Calculated properties

* tetragonal MgHgZn2S4(110) surface [I-4, No. 82]: r²SCAN (remark: perhaps lowered by a distortion) surface energy 0.83 J/m2
* tetragonal Ba2Nb5O9(201) surface [P4/mmm, No. 123]: r²SCAN surface energy 1.47 J/m2
* MnGaN2 [I-42d], (111) surface: r²SCAN surface energy 1.51 J/m2
* monoclinic Al2Ge2O7(11-1) surface [C2/c, No. 15]: r²SCAN surface energy 1.18 J/m2
* NaCdInSb2 [P2/m], (201) surface: r2SCAN+rVV10 surface energy 0.39 J/m2
* Nb2V4O9 [P1], (001) surface: r²SCAN surface energy 1.44 J/m2
* Pd2TiO6 [P2/m], (101) surface: r²SCAN (remark: may be polar) surface energy 1.47 J/m2
* Co3Ni4Pd [R-3m], (10-11) surface: r²SCAN surface energy 1.95 J/m2
* SbAs3Te6 [P21/m], (10-1) surface: r2SCAN+rVV10 surface energy 0.27 J/m2
* triclinic LiFeCr4S8(100) surface [P-1, No. 2]: r²SCAN surface energy 0.50 J/m2
* tetragonal ZnAl2S4(211) surface [I-4, No. 82]: r²SCAN surface energy 0.75 J/m2
* CsBaBi [F-43m], (331) surface: r2SCAN+rVV10 surface energy 0.29 J/m2
* monoclinic K5Ag6TbCu2F32(10-1) surface [P2, No. 3]: r²SCAN surface energy 0.29 J/m2
* TiNiSi [P-62m], (10-10) surface: r²SCAN surface energy 2.51 J/m2
* CoMoN2 [P63/mmc], (10-13) surface, no spin: PBEsol surface energy 2.02 J/m2
* monoclinic K3Na2SiP3(10-1) surface [P21/c, No. 14]: r²SCAN surface energy 0.34 J/m2